Computed values

Within rev-vdW-DF2, Ni(CH3CH(CH2)NC(CH3)NCH(CH3)CH3) adsorbed on Ni/Si-terminated NiSi(010) (axes b < a < c) is found to have a d(Ni_ads–Si_surf), shortest of 2.22 Å, a shortest bond from adsorbate Ni to surface Ni of 2.41 Å, a d(C_ads–Si_surf), shortest of 1.93 Å, a d(N_ads–Si_surf), shortest of 1.84 Å, a d(N_ads–Ni_surf), shortest of 2.09 Å and a longest C-C bond length in the adsorbate of 1.54 Å.